Simulation summary

Calculations on RaNb2O6 in Fd-3m with DFT-r2SCAN yield a volumetric mass density of 6.06 g/cm3, an energy relative to competing phases of 91 meV atom⁻¹ and a crystal binding energy relative to isolated atoms of 6.48 eV/atom.
Calculations on La3Cu3Sb4 in No. 220 with r2SCAN+rVV10 yield a volumetric mass density of 7.63 g/cm3, an energy relative to competing phases of -17 meV atom⁻¹ and a crystal binding energy relative to isolated atoms of 4.59 eV/atom.
Calculations on Lu3Mg2GaHf2O12 in I41/acd with DFT-r2SCAN yield a volumetric mass density of 8.14 g/cm3, an energy relative to competing phases of 63 meV atom⁻¹ and a crystal binding energy relative to isolated atoms of 6.71 eV/atom.
With r2SCAN+rVV10, we obtain for BiAsO3 in P21/m a volumetric mass density of 7.90 g/cm3, an energy relative to competing phases of 33 meV atom⁻¹ and a crystal binding energy relative to isolated atoms of 4.20 eV/atom.
With r2SCAN+rVV10, we obtain for Rh4Sb3Te5 in R3 a volumetric mass density of 8.82 g/cm3, an energy relative to competing phases of 10 meV atom⁻¹, a crystal binding energy relative to isolated atoms of 4.22 eV/atom and an electronic DOS g(E_F) of 0.38 per eV per atom.
With DFT-r2SCAN, we obtain for CsY4SnS4 in R-3m a volumetric mass density of 4.71 g/cm3, an energy relative to competing phases of 59 meV atom⁻¹, a crystal binding energy relative to isolated atoms of 5.12 eV/atom and an electronic DOS g(E_F) of 0.47 per eV per atom.
With DFT-r2SCAN, we obtain for CsY3Ru8Ge4Si2As2 in No. 123 a volumetric mass density of 7.37 g/cm3, an energy relative to competing phases of 14 meV atom⁻¹, a crystal binding energy relative to isolated atoms of 5.42 eV/atom and an electronic DOS g(E_F) of 0.42 per eV per atom.
With DFT-r2SCAN, we obtain for NaCu2Ta4O12 in No. 115 a volumetric mass density of 8.13 g/cm3, an energy relative to competing phases of 31 meV atom⁻¹, a crystal binding energy relative to isolated atoms of 6.50 eV/atom and an electronic DOS g(E_F) of 0.22 per eV per atom.
With r2SCAN+rVV10, we obtain for BSb in F-43m a volumetric mass density of 6.14 g/cm3 and a crystal binding energy relative to isolated atoms of 4.25 eV/atom.
Calculations on RbPrF4 in Pnma with r2SCAN+rVV10 yield a volumetric mass density of 5.21 g/cm3 and an energy relative to competing phases of -35 meV atom⁻¹.
With DFT-r2SCAN, we obtain for TaNb2Ge2C2 in P63/mmc a volumetric mass density of 8.95 g/cm3, an energy relative to competing phases of 84 meV atom⁻¹, a crystal binding energy relative to isolated atoms of 6.69 eV/atom and an electronic DOS g(E_F) of 0.46 per eV per atom.
With DFT-r2SCAN, we obtain for Ba4CuZn3Si19 in No. 161 a volumetric mass density of 3.97 g/cm3, an energy relative to competing phases of 62 meV atom⁻¹, a crystal binding energy relative to isolated atoms of 4.10 eV/atom and an electronic DOS g(E_F) of 0.16 per eV per atom.
With DFT-r2SCAN, we obtain for In3GaO6 in No. 8 a volumetric mass density of 6.42 g/cm3, an energy relative to competing phases of 86 meV atom⁻¹ and a crystal binding energy relative to isolated atoms of 4.53 eV/atom.
Calculations on InAlP2 in No. 8 with DFT-r2SCAN yield a volumetric mass density of 3.68 g/cm3, an energy relative to competing phases of 23 meV atom⁻¹ and a crystal binding energy relative to isolated atoms of 3.73 eV/atom.
Calculations on Y10Pt5Bi in No. 41 with DFT-r2SCAN yield a volumetric mass density of 8.38 g/cm3, an energy relative to competing phases of 41 meV atom⁻¹, a crystal binding energy relative to isolated atoms of 5.51 eV/atom and an electronic DOS g(E_F) of 0.90 per eV per atom.
With DFT-r2SCAN, we obtain for Ti2BC in No. 47 (NSP calculation) a volumetric mass density of 4.68 g/cm3, a crystal binding energy relative to isolated atoms of 6.72 eV/atom and an electronic DOS g(E_F) of 0.34 per eV per atom.
Calculations on Hf2W3Al in P63/mmc with DFT-r2SCAN yield a volumetric mass density of 14.57 g/cm3, an energy relative to competing phases of 71 meV atom⁻¹, a crystal binding energy relative to isolated atoms of 6.89 eV/atom and an electronic DOS g(E_F) of 0.79 per eV per atom.
With DFT-PBEsol, we obtain for KLa2Te3 in No. 194 a volumetric mass density of 5.42 g/cm3, an energy relative to competing phases of 10 meV atom⁻¹ and an electronic DOS g(E_F) of 0.35 per eV per atom.
With DFT-r2SCAN, we obtain for LiAc2AgO4 in P21 a volumetric mass density of 8.49 g/cm3, an energy relative to competing phases of 80 meV atom⁻¹ and a crystal binding energy relative to isolated atoms of 5.45 eV/atom.
Calculations on beta-KBiS2 with r2SCAN+rVV10 yield a volumetric mass density of 4.84 g/cm3, an energy relative to competing phases of -74 meV atom⁻¹ and a crystal binding energy relative to isolated atoms of 3.36 eV/atom.
With DFT-r2SCAN, we obtain for Lu3CuSiS7 in No. 173 a volumetric mass density of 5.99 g/cm3, an energy relative to competing phases of 18 meV atom⁻¹ and a crystal binding energy relative to isolated atoms of 5.17 eV/atom.
With DFT-r2SCAN, we obtain for W9Si18H in No. 119 (NSP calculation) a volumetric mass density of 9.83 g/cm3, a crystal binding energy relative to isolated atoms of 5.84 eV/atom and an electronic DOS g(E_F) of 0.168 per eV per atom.
With DFT-r2SCAN, we obtain for GeO(SO4) in No. 15 a volumetric mass density of 3.95 g/cm3, an energy relative to competing phases of 25 meV atom⁻¹ and a crystal binding energy relative to isolated atoms of 4.42 eV/atom.
Calculations on Pb8Cd(BO3)6 in No. 148 with DFT-r2SCAN yield a volumetric mass density of 6.93 g/cm3, an energy relative to competing phases of 1 meV atom⁻¹ and a crystal binding energy relative to isolated atoms of 5.31 eV/atom. Measurements on Pb8Cd(BO3)6 (R-3) find a density of 7.159 g/cm³ (X-ray density).
With DFT-r2SCAN, we obtain for LiCu2BeAlTe4 in Pnma a volumetric mass density of 5.23 g/cm3 and a crystal binding energy relative to isolated atoms of 3.30 eV/atom.
With DFT-r2SCAN, we obtain for Hf24Si7PoO64 in P-42m a volumetric mass density of 9.24 g/cm3, an energy relative to competing phases of 78 meV atom⁻¹ and a crystal binding energy relative to isolated atoms of 7.35 eV/atom.
Calculations on PbSn3Te4 in Pm-3m with r2SCAN+rVV10 yield a volumetric mass density of 6.83 g/cm3, an energy relative to competing phases of 6 meV atom⁻¹ and a crystal binding energy relative to isolated atoms of 3.24 eV/atom.
Calculations on GaAsSe in No. 62 with DFT-r2SCAN yield a volumetric mass density of 4.78 g/cm3, an energy relative to competing phases of -5 meV atom⁻¹ and a crystal binding energy relative to isolated atoms of 3.24 eV/atom.
Calculations on Hf2CuSi2PSe in No. 129 with r2SCAN+rVV10 yield a volumetric mass density of 8.57 g/cm3, an energy relative to competing phases of 13 meV atom⁻¹, a crystal binding energy relative to isolated atoms of 5.69 eV/atom and an electronic DOS g(E_F) of 0.12 per eV per atom.
Calculations on Gd3AuO6 in No. 2 with DFT-r2SCAN yield a volumetric mass density of 9.01 g/cm3, an energy relative to competing phases of -14 meV atom⁻¹ and a crystal binding energy relative to isolated atoms of 6.16 eV/atom.
With DFT-r2SCAN, we obtain for CaGdPt2 in No. 123 a volumetric mass density of 11.36 g/cm3, an energy relative to competing phases of 33 meV atom⁻¹, a crystal binding energy relative to isolated atoms of 5.47 eV/atom and an electronic DOS g(E_F) of 0.38 per eV per atom.
With DFT-r2SCAN, we obtain for CaReO4 in I41/a a volumetric mass density of 6.14 g/cm3, an energy relative to competing phases of -4 meV atom⁻¹ and a crystal binding energy relative to isolated atoms of 5.86 eV/atom.